Calculated properties

Fe₂MnSi₃ in Cmmm, #65 by PET-OMat-S (machine-learned potential) => G_VRH 91.18 GPa, VRH Young's modulus 232.3 GPa, ν_VRH 0.274, polycrystalline longitudinal sound velocity 7.477 km s⁻¹, transverse elastic wave velocity in the polycrystal 4.173 km s⁻¹, Debye characteristic temperature from elastic data 584.4 K
Ru2Rh2Cu2AlGa in P4mm by PET-OMat-S (machine-learned potential) => G_VRH 72.41 GPa, VRH Young's modulus 192.6 GPa, elastic stiffness coefficient c11 239.4 GPa, elastic stiffness coefficient c12 177.4 GPa, elastic stiffness coefficient c13 158.5 GPa, elastic stiffness coefficient c33 234.9 GPa